Computed values

| compound | symmetry | system | method | remark | result |
|---|---|---|---|---|---|
| BaAgBi | P4/nmm | (100) surface plane, film thickness 12.4 Å | DFT (r2SCAN) | - | mean NN distance 3.082 Å; vertical distance between the film's topmost and bottommost nuclei 10.35 Å; min. internuclear distance 2.874 Å |
| TiS | P6<sub>3</sub>/mmc | - | PBEsol+DMFT | - | largest local d moment surviving at long times in the paramagnet 0.196 Bohr magnetons; instantaneous d-shell moment (maximum over sites) 1.622 Bohr magnetons; quasiparticle mass enhancement 1/Z 1.289 |
| SrAuZn<sub>2</sub>Sn | I4mm | neutral gold vacancy (V<sub>Au</sub>), supercell size: 25 atoms | DFT (PBEsol) | - | electronic density of states near the Fermi level (within about 0.4 eV) 0.385 states/eV per atom |
| Pt<sub>4</sub>Ag | - | (101) surface slab, approximately 10 Å thick, {531} in cubic notation | hybrid DFT (HSE06) | - | electronic density of states near the Fermi level (within about 0.2 eV) 0.860 states/eV per atom |
| HfNbRh<sub>6</sub> | P4/mmm | neutral hafnium vacancy (V<sub>Hf</sub>), supercell size: 32 atoms | hybrid DFT (HSE06) | - | electronic density of states near the Fermi level (within about 0.4 eV) 0.562 states/eV per atom |
| Hf2RhAu3 | P4mm | - | hybrid DFT (HSE06) | - | computed E<sub>gap</sub> 0.00 eV |
| ScAlTiO<sub>5</sub> | Cmc2<sub>1</sub> | nitrogen-on-oxygen substitution (N<sub>O</sub>) (site 4 of 5), substitution level 1/30 | hybrid DFT (HSE06) | - | energy of substitution 5.48 eV |
| NbW<sub>2</sub>MoB<sub>4</sub> | Amm2 | neutral boron vacancy (V<sub>B</sub>) (site 1 of 3), supercell size: 24 atoms | DFT (r2SCAN) | - | largest displacement of a host atom 0.032 Å |
| FeMoO4Cl | P4/nmm | sheet, 1 layer | optB88-vdW | not the ground state | energy of cleavage 0.57 J/m2 |
| BaAlGaO4 | P63 | - | DFT (PBEsol) | doubtful | hole eff. mass (directional harmonic avg.) 2.316 m_0 |
| BiTaO4 | P-1 | Cr substituting for Bi (site 1 of 2), 1 in 4 | TASK | doubtful: differences from other cells or methods may come from unequal k-meshes, smearings or other settings | largest local spin magnetic moment μ<sub>spin</sub> 3.099 Bohr magnetons |
| Hf<sub>3</sub>Zr<sub>2</sub>S<sub>6</sub>Te<sub>4</sub> | P1 | neutral tellurium on the sulfur site (Te<sub>S</sub>) (site 6 of 6), vs. pure elements, 30 atoms/cell | PET-OMat-S (machine-learned potential) | doubtful: it includes the strain energy of another functional's geometry | E<sub>form</sub> 1.14 eV |